DFT results

According to r²SCAN+rVV10, LaInSb2 (No. 123) has a width of hyperbolic range of 0.00 eV and a mean interband ε2 from 800 to 2500 nm of 40.
According to r2SCAN meta-GGA, La3AuGa2 (No. 123) has a field gradient Vzz (Ga) of -3.62 ×10²¹ V/m², a field gradient's asymmetry (Ga) of 0.00, a quadrupole coupling size (Ga) of 15.0 MHz and a highest NQR line (Ga) of 7.48 MHz.
At the r2SCAN meta-GGA level, Sc3Ge5 (No. 43) shows a colour CIELAB (L*) of 79, a colour CIELAB (a*) of 0.00, a colour CIELAB (b*) of 1 and a colour CIELAB (C*) of 1.
At the r²SCAN+U level, Rb4CaMn3F12 (No. 229) shows a mean spins with what they induce (Mn) of 5 μB.